Within r2SCAN meta-GGA, a neutral Ga vacancy in Ti6RhGa (Pmna) is found to have a total magnetic moment change ΔM upon vacancy formation of 2.79 μB.

Within r²SCAN+rVV10, rhombohedral cadmium hydroxyfluoride (Cd(OH)F) (R3m, No. 160) is found to have a calculated bandgap of 2.67 eV.